DFT results

Within r2SCAN+rVV10, an F atom (bonded to Al of the surface) of reacted SiF4 (split into F3Si (on Al and N) and F (on Al)) on bare AlN(10-10) (coverage 1.08 per nm²) (remark: other products may be lower) is found to have a F–Al bond length to the surface of 1.70 Å and a vertical position with respect to the top non-H surface atom prior to adsorption of 1.8 Å. the gas-phase dissociative electron attachment e⁻ + MoO2(OMe)2 → MoO(OMe)2⁻ + O was studied in B2GP-PLYP-D3(BJ)//ωB97X-D3(BJ) (remark: not checked against measurements), where its reaction threshold energy from thermochemistry at 0 K equals 5.89 eV. An O atom (bonded to 1 In, 2 Ga and 1 Zn; 3.14 Å from the defect) at interstitial H (charge -1; as a hydroxyl; nearest metals Zn at 2.4 Å, Ga at 2.7 Å, In at 2.8 Å, In at 2.9 Å and Zn at 3.3 Å) in amorphous-phase InGaZnO$_{4}$ was studied in LAK on r2SCAN geometries (remark: such values missed their lab check; a learned potential made the glass; metals trap two of the electrons, and in HSE06 such forms are almost never as stable as charge +1; includes a lasting rearrangement of the glass), where its ¹⁷O NMR quadrupolar coupling parameter C_Q equals -2.44 MHz. Within hybrid DFT (HSE06), near-interface Si dangling bond (back bonds: 2 Si, 1 O) in a ZrO$_{2}$/SiO$_{2}$/Si(001) stack (0.5 Å deep in Si, interface 4, bottom Si(001)/SiO$_{2}$ interface) (remark: one site in one model; this method missed its lab check) is found to have an isotropic Si-29 hyperfine coupling constant of the atom with the largest spin density, charge state 0 of -443.5 MHz. the gas-phase dissociative electron attachment e⁻ + Cu(NEtMe) → Cu + NEtMe⁻ was studied in CCSD(T)//ωB97X-D3(BJ) (remark: not checked against measurements), where its reaction threshold energy from thermochemistry at 0 K equals 1.54 eV. gaseous Hf(OH)3⁻ (singlet, anion of: trihydroxohafnium) was studied in ωB97X-D3(BJ), where its r(Hf-O) (center to ligand) equals 1.997 Å, its smallest oxygen–hafnium–oxygen angle equals 117 deg and its maximum O-Hf-O angle equals 118 deg. Zn$_\text{Al}$ in corundum (alumina) (charge 0, spin 1/2, about C1 symmetry, nucleus: Al with 6 O at 1.85 to 1.96 Å, 1.89 Å from the atom with the most spin) was studied in PBEsol on HSE06 geometries (remark: not a gapped ground state in this method; the sign means little, as η is near 1), where its quadrupole coupling constant C$_{Q}$(²⁷Al) equals -1.72 MHz. SnO$_{2}$:Ti (P42/mnm, 3.12% of Sn sites, [Ti] = 8.6×10²⁰ cm⁻³) (periodic dopants in the neutral charge state, lattice vectors of the r2SCAN-relaxed undoped host, spin-orbit effects omitted) was studied in LAK on r2SCAN geometries (remark: the same calculation in HSE06 missed its lab check), where its computed bandgap shift upon doping, measured between the host-like band edges equals 0.071 eV. Within transition-state theory on optB88-vdW//r2SCAN+rVV10, AsH3 adsorbed on hydrogen-passivated Si$_{0.5}$Ge$_{0.5}$(100)-(2×1) surface with a single H on every dimer atom (lateral cell area 1.22 nm², under 10 Pa of gas) (remark: not checked against measurements; one random arrangement of the alloy) is found to have a base-10 logarithm of the equilibrium fractional coverage of the intact adsorbate at 250 °C, without reactions of -8.4. Within r2SCAN+rVV10, the etch step NF3(g) → F (on 2 Hf) + NF2 (on 1 Hf) (NF3 breaking its N-F bond) on bare monoclinic HfO2(001) (1.06 nm² cell) (remark: not checked against measurements; the surface is metastable, as it has a lower form) is found to have an activation energy E$_{a}$, referenced to the adsorbed state of 0.11 eV, a TS energy relative to separated reactants of -0.41 eV, an activation barrier in the reverse direction of 1.05 eV and a highest overall barrier between any state and a later state on the energy profile of 0.11 eV. the gas-phase dissociation ZrCl(NMe2)⁺ → Zr(NMe2)⁺ (rearranged) + Cl was studied in ωB97M-V//ωB97X-D3(BJ) (remark: not checked against measurements), where its E$_{diss}$ at 0 K equals 4.79 eV. Within scalar-relativistic r2SCAN, a free pair of neutral boron and xenon atoms (most stable electronic state found) is found to have a highest occupied one-electron energy level at an internuclear separation of 2.8 Å of -4.16 eV and a highest occupied one-electron energy level at an internuclear separation of 3 Å of -4.28 eV. *CH$_{3}$CH(CH)CH$_{3}$ → *CH$_{3}$CH(C)CH$_{3}$ + *H on the Al/Ni-terminated NiAl(110) facet was studied in r2SCAN+rVV10//rev-vdW-DF2 (remark: not checked against measurements), where its reaction energy for separately adsorbed reactants and products equals -0.41 eV. Within DFT (r2SCAN), polar orthorhombic HfO$_{2}$ with Ce substituting for 6.25% of the cations (biaxially strained (-1%) (001) film, one Hf$_{30}$Ce$_{2}$O$_{64}$ special quasi-random supercell, monodomain state, direction 1 the long axis and direction 3 the polar axis, with P measured from fluorite) (remark: not checked against measurements) is found to have a piezoelectric modulus e$_{33}$ of -1.04 C/m², a piezoelectric modulus e$_{31}$ of -1.34 C/m², a piezoelectric modulus e$_{32}$ of -1.41 C/m², a piezoelectric modulus e$_{15}$ of -0.13 C/m² and a piezoelectric modulus e$_{24}$ of 0.70 C/m². Within r2SCAN+rVV10, dicarbonyl(methylcyclopentadienyl)(nitrosyl)molybdenum adsorbed on a full inhibitor layer of butanethiol (bound by BuSH → C4H9S* + ½ H2; 5.9 per nm²) on bare Mo(110) (1.54 nm² cell) (remark: not checked against measurements) is found to have a molecular ΔE$_{ads}$ (negative for binding) of -0.45 eV. Within harmonic transition-state theory on r2SCAN+rVV10//rev-vdW-DF2, splitting of chemisorbed CH$_{2}$NH into adsorbed CH$_{2}$N and a hydrogen adatom on Si-terminated CoSi$_{2}$(111) (remark: the same calculation in rev-vdW-DF2 missed its lab check on barriers) is found to have a 200 °C forward rate constant, log10(k/s⁻¹) of 0.1, a 300 °C forward rate constant, log10(k/s⁻¹) of 2.5, a 400 °C forward rate constant, log10(k/s⁻¹) of 4.1, a log10 of the site-normalized backward rate constant in s⁻¹ at unit coverages, 300 °C of 1.8 and a log10 of the reactive uptake coefficient per gas-surface collision at T = 300 °C of -0.1. Within RPBE ΔSCF on r2SCAN+rVV10 geometries, an N atom (bonded to 2 H and N, and to Ru of the surface) of intact adsorbed N2H4 on Ru(0001) slab with H adatoms in threefold fcc sites at full monolayer coverage (adsorbate coverage of 0.99 per nm²) is found to have a N 1s binding energy (referenced to the Fermi level, calibrated to one measured line) of 400.35 eV. oxygen vacancy in amorphous In–Ga–Zn–O (In:Ga:Zn = 10:1:1) (mean value over samples) was studied in DD-PBE0 + transition-state theory with r2SCAN prefactors (remark: a learned potential made the glass; not checked against measurements), where its log10 D (cm²/s) at 100 °C, E$_{F}$ at the CBM, with trapping in charge state 0 equals -18.9, its log10 D (cm²/s) at 200 °C, E$_{F}$ at the CBM, with trapping in charge state 0 equals -15.3, its log10 D (cm²/s) at 300 °C, E$_{F}$ at the CBM, with trapping in charge state 0 equals -13.0 and its log10 D (cm²/s) at 400 °C, E$_{F}$ at the CBM, with trapping in charge state 0 equals -11.3. Within DFT (r2SCAN), Mn substituting for Cu at the (211) twin boundary in θ-CuAl2 (solute coverage of 2.71 nm⁻²) (remark: may include another fault beside the boundary) is found to have a minimum Mn-Cu internuclear distance of 2.40 Å, a minimum Mn-Al internuclear distance of 2.44 Å, a Bader charge of the Mn solute of -1.48 e and a solute-induced expansion normal to the boundary (relative to the clean boundary) of 0.00 Å. Within DFT-PBEsol, the band of the Si-O stretch of OH bonded to Si (mixed with the motion of the slab's own bonds; bend of OH bonded to Si; the lower in wavenumber of 2 such; one mode per cell) at the reacting site after the step O-H* + SiH3(NiPr2) → O-SiH3* + HNiPr2 on amorphous SiO$_{2}$ surface with 4.1 OH groups per nm² (in-plane cell area of 1.5 nm²) (remark: one small patch, and a learned potential made the glass; the product may have lower forms) is found to have a d$_{avg}$ of the bonds involved in the stretching mode of 1.643 Å. Mo(C6H6)2 adsorbed on hydroxylated m-ZrO$_{2}$($\bar{1}$11) slab carrying 4.5 bridging OH per nm² (A = 1.33 nm² per cell) was studied in transition-state theory on HSE06-D3(BJ)//r2SCAN+rVV10 (remark: not checked against measurements; a structure isn't fully relaxed), where its Arrhenius activation energy of molecular desorption at 250 °C equals 0.97 eV, its log10 of the rate constant for non-dissociative desorption in s⁻¹ at 150 °C equals 4.8, its log10 of the rate constant for non-dissociative desorption in s⁻¹ at 250 °C equals 7.1, its log10 of the rate constant for non-dissociative desorption in s⁻¹ at 350 °C equals 8.6 and its log10 of the rate constant for non-dissociative desorption in s⁻¹ at 450 °C equals 9.6. Sc$_\text{i}$ in silicon (charge +1, spin 1, about C3v symmetry, nucleus: Si with 4 Si at 2.34 to 2.45 Å and 1 Sc at 2.82 Å, 2.82 Å from the atom with the most spin, mean of 3 alike) was studied in hybrid DFT (HSE06) (remark: the ground state is unsure; the isotropic part lacks core polarization), where its ²⁹Si HFC A$_{xx}$ (principal value of smallest magnitude) equals 1.94 MHz, its ²⁹Si A-tensor principal component of second-largest magnitude equals 3.01 MHz and its ²⁹Si principal hyperfine coupling constant of largest magnitude equals -11.7 MHz. Within scalar-relativistic r2SCAN, a free pair of neutral gallium and cesium atoms (pair potential normalized to the Coulomb repulsion of the bare nuclei, lowest electronic state obtained) (remark: not checked against measurements) is found to have a screening function χ at an internuclear separation of 1.3 Å of 0.00309, a screening function χ at an internuclear separation of 1.4 Å of 0.00231, a screening function χ at an internuclear separation of 1.5 Å of 0.00173, a screening function χ at an internuclear separation of 1.6 Å of 0.00129, a screening function χ at an internuclear separation of 1.8 Å of 0.000709 and a screening function χ at an internuclear separation of 2 Å of 0.000375. the gas-phase dissociation InMe3(thf) → InMe2(thf) + CH3 (thf: tetrahydrofuran) was studied in ωB97M-V//ωB97X-D3(BJ) (remark: not checked against measurements), where its bond dissociation energy (BDE) at 0 K equals 2.87 eV. a regular O atom near the interface of HfO2/SiO2 on Si(001) (2.2 Å into the amorphous SiO2 from interface 4, the lower (001) face of Si against SiO2, total charge +1, reaction: H in a bond of the channel → H on the interface's O) was studied in DFT (r2SCAN) (remark: one path at one site in one model; not checked against measurements), where its E$_{a}$,fwd equals 1.12 eV, its energy of the transition state relative to the final state equals 1.11 eV and its reaction energy ΔE$_{r}$ (E$_{FS}$ − E$_{IS}$) equals 0.01 eV. the gas-phase dissociative ionization e⁻ + GaMe(NH2) → Ga(NH2) + CH3⁺ + 2 e⁻ was studied in r2SCAN-D4//ωB97X-D3(BJ) (remark: not checked against measurements), where its reaction threshold energy from thermochemistry at 0 K equals 11.26 eV. P$_\text{S}$ in 2H-tungsten disulfide (space group P6$_{3}$/mmc) (each chemical potential set to the energy per atom of the pure element) was studied in rev-vdW-DF2 with HSE06 band edges (remark: not checked against measurements), where its defect formation energy at mid-gap equals 1.15 eV and its most stable charge state with the Fermi level at midgap equals -1 e. Within HISS, an O vacancy with 2 added H near the a-SiO$_{2}$/a-InGaZnO$_{4}$ interface (model 2) (distance from interface 1 into the amorphous InGaZnO$_{4}$: 1.2 Å) (remark: one site in one model; shallow levels aren't counted; the passivant doesn't stay bonded at the defect; the defect moves or rebonds away from this site) is found to have a charge state stable throughout the band gap of amorphous InGaZnO$_{4}$ of 4 e. Within ωB97M-V//ωB97X-D3(BJ), gaseous pyrimidine (remark: not checked against measurements) is found to have an IP_ad (cation rearranges during geometry optimization) of 9.33 eV. Within ωB97M-V/SMD//B3LYP-D4, the aqueous-phase reaction between HF and SiH$_{3}$(OSiH$_{3}$) forming SiH$_{3}$F and SiH$_{3}$(OH) (1 M in pure H2O, no dissociation, no explicit solvent waters) (remark: checked against only a few measurements; the continuum hydrates HF too weakly) is found to have a Gibbs free energy change for the reaction at 25 °C of -26.1 kJ/mol and an electronic energy change of the reaction of -24.4 kJ/mol. A Cl atom (bonded to Mg of the surface; accepting an H bond from O) of reacted HCl (split into Cl (on Mg) and H (on O)) on bare MgO(100) (coverage 0.71 per nm²) was studied in HSE06 ΔSCF on r2SCAN+rVV10 geometries (remark: its lab check passed, but had no case like this; other products may be lower), where its Cl 2p3/2 binding energy (referenced to the vacuum level of the adsorbate-free surface, calibrated to one measured line) equals 201.96 eV. Within DFT (r2SCAN), the Ru_Cu-O_i pair in copper (space group Fm$\bar{3}$m) (108-site supercell, pair separation 2.00 Å, 4 common host neighbors, O coordinated by 5 Cu) is found to have a relaxation volume change ΔV$_{rel}$ on pairing of -0.1 Å3, a largest displacement among the host lattice atoms of 0.24 Å, a Ru Bader charge of -0.01 e, a shortest ruthenium-copper distance of 2.50 Å, a Ru off-site displacement of 0.13 Å and an O Bader charge of -1.10 e.